We ran CCSD(T)//ωB97X-D3(BJ) on the gas-phase dissociative ionization e⁻ + SiFCl2I → SiCl2I⁺ + F + 2 e⁻ (remark: not checked against measurements) and found that its reaction threshold energy from thermochemistry at 0 K is 14.07 eV. When the gas-phase dissociative ionization e⁻ + MoMeF3 → MoF3 + CH3⁺ + 2 e⁻ is calculated with ωB97M-V//ωB97X-D3(BJ) (remark: not checked against measurements), the reaction threshold energy from thermochemistry at 0 K is 11.99 eV. We ran ωB97M-V//ωB97X-D3(BJ) on the reaction CH2Br(g) + e⁻ → CH2(g) + Br⁻(g) (remark: not checked against measurements) and found that its reaction threshold energy from thermochemistry at 0 K is 0.12 eV. When the gas-phase dissociative electron attachment e⁻ + AlBr2I → AlBrI + Br⁻ is calculated with PBE0-D3(BJ)//ωB97X-D3(BJ) (remark: not checked against measurements), the reaction threshold energy from thermochemistry at 0 K is 0.79 eV. When the gas-phase dissociative ionization e⁻ + Ta(NtBu)(OH) → Ta(NtBu)⁺ + OH + 2 e⁻ is calculated with r²SCAN-D4//ωB97X-D3(BJ) (remark: not checked against measurements; a ground state's spin is unsure), the reaction threshold energy from thermochemistry at 0 K is 11.90 eV. When the electron-induced dipolar dissociation of gaseous CoCl2Br into Br⁻ and CoCl2⁺ is calculated with B2GP-PLYP-D3(BJ)//ωB97X-D3(BJ) (remark: not checked against measurements), the reaction threshold energy from thermochemistry at 0 K is 8.55 eV. When the gas-phase electron-impact dissociative ionization e + CBrI → CBr⁺ + I + 2e is calculated with B2GP-PLYP-D3(BJ)//ωB97X-D3(BJ) (remark: this method's mean absolute error is over its lab check's limit), the reaction threshold energy from thermochemistry at 0 K is 10.71 eV. When the gas-phase dissociative ionization e⁻ + Pd(allyl) → Pd⁺ + allyl + 2 e⁻ is calculated with CCSD(T)//ωB97X-D3(BJ) (remark: not checked against measurements), the reaction threshold energy from thermochemistry at 0 K is 9.99 eV. When the electron-induced heterolytic dissociation CF3NO → CF3⁻ + NO⁺ in the gas phase (parent molecule: trifluoronitrosomethane) is calculated with CCSD(T)//ωB97X-D3(BJ) (remark: not checked against measurements), the reaction threshold energy from thermochemistry at 0 K is 9.16 eV. We ran B2GP-PLYP-D3(BJ)//ωB97X-D3(BJ) on the electron-induced dipolar dissociation of gaseous GaOBr into Br⁻ and GaO⁺ (remark: not checked against measurements) and found that its reaction threshold energy from thermochemistry at 0 K is 9.99 eV. When the gas-phase dissociative electron attachment e⁻ + OsMe → Os + CH3⁻ is calculated with r²SCAN-D4//ωB97X-D3(BJ) (remark: not checked against measurements), the reaction threshold energy from thermochemistry at 0 K is 2.83 eV. When the gas-phase ion-pair formation e⁻ + Rh(Me-amd)(cod) → Rh(cod)⁺ + Me-amd⁻ + e⁻ (Me-amd: N,N'-dimethylacetamidinato, cod: 1,5-cyclooctadiene) is calculated with B2GP-PLYP-D3(BJ)//ωB97X-D3(BJ) (remark: not checked against measurements), the reaction threshold energy from thermochemistry at 0 K is 8.31 eV. When the gas-phase dissociative ionization e⁻ + CH2NHMe → MeN=CH2⁺ + H + 2 e⁻ (parent molecule: methylaminomethyl radical) is calculated with PBE0-D3(BJ)//ωB97X-D3(BJ) (remark: not checked against measurements), the reaction threshold energy from thermochemistry at 0 K is 10.43 eV. We ran PBE0-D3(BJ)//ωB97X-D3(BJ) on the electron-induced dipolar dissociation of gaseous WOBr4 into O⁻ and WBr4⁺ (remark: not checked against measurements) and found that its reaction threshold energy from thermochemistry at 0 K is 12.17 eV. When the gas-phase dissociative electron attachment e⁻ + CHF2Br → CF2Br⁻ + H is calculated with B2GP-PLYP-D3(BJ)//ωB97X-D3(BJ) (remark: not checked against measurements), the reaction threshold energy from thermochemistry at 0 K is 1.99 eV. When the gas-phase ion-pair formation e⁻ + P(OMe) → P⁻ + OCH3⁺ (rearranged) + e⁻ is calculated with B2GP-PLYP-D3(BJ)//ωB97X-D3(BJ) (remark: not checked against measurements), the reaction threshold energy from thermochemistry at 0 K is 9.78 eV. We ran r²SCAN-D4//ωB97X-D3(BJ) on the gas-phase dissociative electron attachment e⁻ + MnH(CO)3 → Mn(CO)3 + H⁻ (remark: not checked against measurements; a ground state's spin is unsure) and found that its reaction threshold energy from thermochemistry at 0 K is 1.78 eV. We ran CCSD(T)//ωB97X-D3(BJ) on the gas-phase dissociative ionization e⁻ + GaHMeCl → GaHCl + CH3⁺ + 2 e⁻ (remark: not checked against measurements) and found that its reaction threshold energy from thermochemistry at 0 K is 13.04 eV. When the gas-phase dissociative electron attachment e⁻ + ZnMe(NEtMe) → Zn(NEtMe)⁻ + CH3 is calculated with CCSD(T)//ωB97X-D3(BJ) (remark: not checked against measurements), the reaction threshold energy from thermochemistry at 0 K is 1.97 eV. When the gas-phase dissociative electron attachment e⁻ + SiH2F(NsBu2) → SiHF(NsBu2)⁻ + H is calculated with r²SCAN-D4//ωB97X-D3(BJ) (remark: not checked against measurements), the reaction threshold energy from thermochemistry at 0 K is 2.54 eV. When the electron-induced dipolar dissociation of gaseous GaHI2 into I⁻ and GaHI⁺ is calculated with ωB97M-V//ωB97X-D3(BJ) (remark: not checked against measurements), the reaction threshold energy from thermochemistry at 0 K is 7.19 eV. We ran B2GP-PLYP-D3(BJ)//ωB97X-D3(BJ) on dissociative electron capture by Ga(OAc) to form Ga + OAc⁻ in the gas phase (remark: not checked against measurements) and found that its reaction threshold energy from thermochemistry at 0 K is 1.56 eV. When the gas-phase dissociative ionization e⁻ + TaOCl2 → TaOCl⁺ + Cl + 2 e⁻ is calculated with PBE0-D3(BJ)//ωB97X-D3(BJ) (remark: not checked against measurements), the reaction threshold energy from thermochemistry at 0 K is 13.15 eV. When the gas-phase dissociative electron attachment e⁻ + LuMe → Lu + CH3⁻ is calculated with B2GP-PLYP-D3(BJ)//ωB97X-D3(BJ) (remark: not checked against measurements; an atom's spin-orbit lowering may be too small), the reaction threshold energy from thermochemistry at 0 K is 3.26 eV. We ran B2GP-PLYP-D3(BJ)//ωB97X-D3(BJ) on the gas-phase dissociative ionization e⁻ + MoCp(allyl) → Mo(allyl) + Cp⁺ + 2 e⁻ (remark: not checked against measurements; a ground state's spin is unsure) and found that its reaction threshold energy from thermochemistry at 0 K is 12.58 eV. When the gas-phase electron-impact dissociative ionization e + SnCl3(OH) → SnCl2(OH)⁺ + Cl + 2e is calculated with B2GP-PLYP-D3(BJ)//ωB97X-D3(BJ) (remark: not checked against measurements), the reaction threshold energy from thermochemistry at 0 K is 12.02 eV. We ran ωB97M-V//ωB97X-D3(BJ) on the electron-induced dipolar dissociation of gaseous BCl3(PH3) into Cl⁻ and BCl2(PH3)⁺ (remark: not checked against measurements) and found that its reaction threshold energy from thermochemistry at 0 K is 7.00 eV. When the gas-phase DEA reaction CrOBr2 + e⁻ → CrBr2⁻ + O is calculated with CCSD(T)//ωB97X-D3(BJ) (remark: not checked against measurements; some of this molecule's thresholds have a large triples correction; spin-contaminated), the reaction threshold energy from thermochemistry at 0 K is 2.27 eV. We ran PBE0-D3(BJ)//ωB97X-D3(BJ) on the gas-phase ion-pair formation e⁻ + Ti(iPr)(OMe)3 → Ti(OMe)3⁺ + iPr⁻ + e⁻ (remark: not checked against measurements) and found that its reaction threshold energy from thermochemistry at 0 K is 9.04 eV. When the electron-induced loss of a singly charged oxygen cation from gas-phase CrO2H2 leaving neutral Cr(O)H2 and 2 free electrons is calculated with PBE0-D3(BJ)//ωB97X-D3(BJ) (remark: not checked against measurements; the double hybrid and the other functionals disagree), the reaction threshold energy from thermochemistry at 0 K is 18.29 eV. When the gas-phase dissociative ionization e⁻ + WO(OMe) → W(OMe) + O⁺ + 2 e⁻ is calculated with CCSD(T)//ωB97X-D3(BJ) (remark: not checked against measurements; a ground state's spin is unsure), the reaction threshold energy from thermochemistry at 0 K is 21.19 eV. We ran CCSD(T)//ωB97X-D3(BJ) on the gas-phase dissociative ionization e⁻ + CF3CH2OH → CF2CH2OH + F⁺ + 2 e⁻ (parent molecule: 2,2,2-trifluoroethanol) and found that its reaction threshold energy from thermochemistry at 0 K is 22.76 eV.